| crystal | space group | theory | colour CIELAB (L*) | colour CIELAB (a*) | colour CIELAB (b*) | colour CIELAB (C*) |
|---|---|---|---|---|---|---|
| Ni4Sc3Si2Sn2 | Immm | r2SCAN | 77 | -3 | 2 | 4 |
| CeMg2Rh3 | P-3m1 | r2SCAN | 80 | 0.00 | 3 | 3 |
| AuIn4RhSr2 | Amm2 | r2SCAN | 76 | 2 | -3 | 4 |
| CuS2F | C2221 | r²SCAN+rVV10 | 77 | -3 | 2 | 4 |
| HfMgSc2 | P4/mmm | r2SCAN | 81 | -2 | 10 | 10 |
| AsMnRu | P-62m | r2SCAN | 76 | 1 | -4 | 4 |
| TaNb2Ru | F-43m | r2SCAN | 83 | 3 | 1 | 3 |
| Pd8Y3Zn | R3m | r2SCAN | 80 | -2 | 1 | 3 |
| PSb3Se2Y6 | C2/m | r²SCAN+rVV10 | 63 | 2 | -5 | 5 |
| CCo3GeSc | P6/mmm | r2SCAN | 76 | 5 | 0.00 | 5 |
| Al5MgRh | P4/mmm | r2SCAN | 88 | -1 | 4 | 4 |
| Al2Rh4YZn | P4/mmm | r2SCAN | 77 | -2 | 7 | 7 |
| NdZn3 | Pnma | r2SCAN | 79 | 3 | 0.00 | 3 |
| SrY2Zn6 | P6/mmm | r2SCAN | 81 | 1 | 23 | 23 |
| Cu2La3Sn4 | C2/m | r2SCAN | 76 | 2 | 0.00 | 3 |
| AgBaPd2 | R-3m | r2SCAN | 71 | 5 | -1 | 5 |
| ScMgPd | P-62m | r2SCAN | 81 | 2 | 11 | 11 |
| NdTe2 | P4/nmm | r²SCAN+rVV10 | 59 | 4 | -13 | 14 |
| CaGa4Mg | Immm | r2SCAN | 85 | -1 | -2 | 3 |
| Cu4Sc2Si4Y | Immm | r2SCAN | 76 | 0.00 | 1 | 1 |
| CaGa4Rh | Cmcm | r2SCAN | 85 | 0.00 | 5 | 5 |
| CaMgAuIn | Cmc21 | r2SCAN | 80 | -2 | -4 | 5 |
| Co4GaGeTi2 | R-3m | r2SCAN | 79 | -1 | -4 | 5 |
| MgIrPdAl | F-43m | r2SCAN | 80 | 1 | 9 | 9 |